DFT results

r²SCAN+rVV10 gives RbCaF3 (110) (Pm-3m)/CuGaSe2 (110) (I-42d) a work of separation per unit area of 0.619 J/m^2, a shortest distance across the interface of 1.93 Å and an interface dipole potential step ΔV of -1.68 eV.
r²SCAN+rVV10 gives TmMg (100) (Pm-3m)/TiSi2 (111) (Fddd) a work of separation per unit area of 3.22 J/m^2, a shortest distance across the interface of 2.70 Å and a contact potential difference of -1.42 eV.
r²SCAN+rVV10 gives KErTe2 (10-14) (R-3m)/Si (110) (Fd-3m) a work of separation per unit area of 0.798 J/m^2, a shortest distance across the interface of 2.61 Å and an interface dipole potential step ΔV of -1.62 eV.
r²SCAN+rVV10 gives ZnSe (110) (F-43m)/SnO (001) (P4/nmm) a work of separation per unit area of 0.365 J/m^2, a shortest distance across the interface of 2.75 Å and an interface dipole potential step ΔV of 0.805 eV.
r²SCAN+rVV10 gives Si3Ge (112) (P-4m2) [diamond structure (110)]/KMgF3 (110) (Pm-3m), fit 2 a work of separation per unit area of 0.937 J/m^2, a shortest distance across the interface of 1.81 Å and an interface dipole potential step ΔV of 1.93 eV.
r²SCAN+rVV10 gives Au (111) (Fm-3m)/Ba3Nb2O8 (0001) (R-3m) (remark: this method failed a lab check: work of separation) a work of separation per unit area of 0.446 J/m^2.
r²SCAN+rVV10 predicts that NiAs (10-10) (P63/mmc)/NiAl (110) (Pm-3m) has a work of separation per unit area of 1.87 J/m^2, a shortest distance across the interface of 2.35 Å and a contact potential difference of 0.0471 eV.
r²SCAN+rVV10 gives TiN(001) on NaCl(001) (rock salt structure) (remark: this method failed a lab check: a work of adhesion's change between two substrates) an interface separation energy of 0.340 J/m^2, a work of adhesion (capped at twice the metal surface energy) of 0.337 J/m^2 and a contact angle θ of 144 deg.
r²SCAN+rVV10 gives the TiN (001)/VN (001) (rock salt structure) interface an interface separation energy of 1.34 J/m^2, a work of adhesion (capped at twice the metal surface energy) of 1.34 J/m^2, a contact angle θ of 105 deg and an equilibrium interfacial distance d_0 of 2.54 Å.
r²SCAN+rVV10 predicts that TaP (101) (I41md)/WSe2 (0001) (P63/mmc) (remark: this method failed a lab check: work of separation) has a work of separation per unit area of 0.474 J/m^2.
r²SCAN+rVV10 predicts that P6/mmm YGa2(0001) on Fm-3m CoSi2(111) has a work of separation per unit area of 2.77 J/m^2, a shortest distance across the interface of 2.76 Å and a contact potential difference of -1.95 eV.
r²SCAN+rVV10 gives Al (110) (Fm-3m)/InTaO4 (010) (P2/c), fit 2 (remark: this method failed a lab check: work of separation) a work of separation per unit area of 1.69 J/m^2.
r²SCAN+rVV10 predicts that the Ba (110)/V-terminated V2AlC (0001) (211 MAX structure) interface has an interface separation energy of 1.93 J/m^2, a work of adhesion (capped at twice the metal surface energy) of 0.798 J/m^2, a contact angle θ of 0 deg and an equilibrium interfacial distance d_0 of 2.90 Å.
r²SCAN+rVV10 predicts that Fm-3m TbTe(100) on Pm-3m ScAl3(100) has a work of separation per unit area of 1.21 J/m^2, a shortest distance across the interface of 2.92 Å and a contact potential difference of -1.05 eV.
r²SCAN+rVV10 gives SrSb2O6 (10-12) (P-31m)/Si (100) (Fd-3m) a work of separation per unit area of 2.34 J/m^2, a shortest distance across the interface of 1.64 Å and an interface dipole potential step ΔV of -0.211 eV.
r²SCAN+rVV10 predicts that Rh(111) on Sc2Si2O7(111) (thortveitite structure) (remark: this method failed a lab check: a work of adhesion's change between two substrates) has an interface separation energy of 0.990 J/m^2, a work of adhesion (capped at twice the metal surface energy) of 0.989 J/m^2 and a contact angle θ of 129 deg.
r²SCAN+rVV10 predicts that BaTe (100) (Fm-3m)/Ba2ZnBi2 (010) (Ibam) has a work of separation per unit area of 0.750 J/m^2, a shortest distance across the interface of 3.47 Å and an interface dipole potential step ΔV of 0.191 eV.
r²SCAN+rVV10 gives Fm-3m GdSb(100) on R32 Ni3Se2(10-11) a work of separation per unit area of 0.901 J/m^2, a shortest distance across the interface of 2.58 Å and a contact potential difference of -0.553 eV.
r²SCAN+rVV10 gives FeAl6 (100) (Cmcm)/CdCN2 (01-12) (R-3m) (remark: this method failed a lab check: work of separation) a work of separation per unit area of 1.22 J/m^2.
r²SCAN+rVV10 predicts that GeTe (100) (Fm-3m)/AlP (110) (F-43m) has a work of separation per unit area of 0.710 J/m^2, a shortest distance across the interface of 2.43 Å and an interface dipole potential step ΔV of -0.411 eV.
r²SCAN+rVV10 gives BaTe (100) (Fm-3m)/NaAlF4 (010) (Cmcm) a work of separation per unit area of 0.347 J/m^2, a shortest distance across the interface of 2.98 Å and an interface dipole potential step ΔV of 1.11 eV.
r²SCAN+rVV10 gives P-421m AgYTe2(100) on F-43m InP(110) a work of separation per unit area of 0.681 J/m^2, a shortest distance across the interface of 2.50 Å and an interface dipole potential step ΔV of 0.669 eV.
r²SCAN+rVV10 predicts that SrCuAs (10-12) (P63/mmc)/RbN3 (112) (I4/mcm) has a work of separation per unit area of 0.665 J/m^2, a shortest distance across the interface of 2.24 Å and an interface dipole potential step ΔV of 1.79 eV.
r²SCAN+rVV10 gives BAs (110) (F-43m)/Ba2ZrS4 (001) (I4/mmm) a work of separation per unit area of 0.657 J/m^2, a shortest distance across the interface of 1.98 Å and an interface dipole potential step ΔV of 2.33 eV.